Computed values

According to r2SCAN on HSE06 geometries, the W–vacancy complex (W_{In}–V_{Zn}) in IGZO (InGaZnO4) in P2/m, #10 (Ga and Zn ordered in rows, charge 0, spin 1/2, on the In site with 6 O at a mean 2.19 Å, about C1 symmetry, nucleus: O with 1 Ga at 1.92 Å, 2 In at 2.16 to 2.19 Å and 1 W at 2.60 Å, 2.6 Å from the atom with the most spin) (remark: sensitive to the k-mesh; rough, as it's sensitive to the k-mesh; in a test radical the isotropic part was over 25% off the all-electron value) has an isotropic hyperfine parameter a for ¹⁷O of -18.0 MHz and a ¹⁷O dipolar hyperfine coupling T (A∥ = a_iso + 2T) of -1.36 MHz. At the LAK on r2SCAN geometries level, an O atom (bonded to 3 In and 1 Ga at 2.13 to 2.26 Å) in amorphous multicomponent oxide with In, Ga and Zn cations in a mole ratio of 3:2:1 (pristine, quenched model 3) (remark: such values missed their lab check; a learned potential made the glass) shows a ¹⁷O quadrupolar coupling constant C_Q of 2.38 MHz. At the HISS + one-dimensional multiphonon theory with HSE06 coupling level, the As–Si complex (As_{Si}–Si_{i}) in diamond cubic silicon in Fd-3m, #227 (overall spin moment 1 μB when the defect charge is +2, 0 μB when it is +1, metastable arrangement when it is +1) (remark: one charge is never the lowest (negative U); it has rearranged away from the named sites; the pair isn't bound at some charges; from an extrapolated curve; such values missed their lab check badly, and real capture can be far faster) shows a hole capture cross-section σp at room temperature via direct multiphonon emission, defect charge q = +1 before capture of 2.5e-17 cm². According to PBEsol ΔSCF on r2SCAN+rVV10 geometries, a C atom (bonded to 3 H and C) of intact adsorbed EtSH on Cu2O(111) (clean surface) (adsorbate coverage of 0.81 per nm²) (remark: its lab check passed, but had no case like this; another termination may be more stable; the surface is metastable, as it has a lower form) has a binding energy Eb of the carbon 1s level with respect to the vacuum level of the surface without adsorbates (calibrated to one measured line) of 290.39 eV.